Calculated properties

optPBE-vdW run on Cu2MnGeSe4 (I-42m), neutral Se-on-Ge antisite, 32-atom cell finished: mean density of states in a window of roughly ±0.4 eV centred on EF = 0.242 states/eV per atom, electron spin polarization in an energy window around EF = 9.00 %, net μ_spin per cell = 19.62 μ_B, highest spin magnetic moment among all atomic sites = 4.117 μ_B
DFT (LDA) run on tetragonal TiMo5Al2 (No. 115) finished: mean density of states in a window of roughly ±0.4 eV centred on EF = 0.678 states/eV per atom
r2SCAN+rVV10 run on monoclinic Hf3ZrN2 (No. 12), H_i^× center, 36-atom simulation cell finished: mean density of states in a window of roughly ±0.4 eV centred on EF = 0.574 states/eV per atom
rev-vdW-DF2 run on orthorhombic MnAl6 finished: mean density of states in a window of roughly ±0.4 eV centred on EF = 0.332 states/eV per atom
hybrid DFT (HSE06) run on Y4Ir7Ge6 (Im-3m) finished: mean density of states in a window of roughly ±0.4 eV centred on EF = 0.284 states/eV per atom
N12 run on rhombohedral MgSc3Fe8 (No. 160) finished: mean density of states in a window of roughly ±0.4 eV centred on EF = 1.083 states/eV per atom, electron spin polarization in an energy window around EF = -13.74 %, highest spin magnetic moment among all atomic sites = 1.751 μ_B
HSE12s run on orthorhombic WPd4Au (No. 47), Li_Pd center (next to 4 Au, 7 Pd and 1 W), 1 out of 24 finished: mean density of states in a window of roughly ±0.4 eV centred on EF = 0.408 states/eV per atom
DFT (r2SCAN) run on L21 Co2FeAl, Zn_Al center, 1 out of 8 finished: mean density of states in a window of roughly ±0.4 eV centred on EF = 0.466 states/eV per atom, electron spin polarization in an energy window around EF = -21.21 %, net μ_spin per cell = 40.47 μ_B, highest spin magnetic moment among all atomic sites = 2.941 μ_B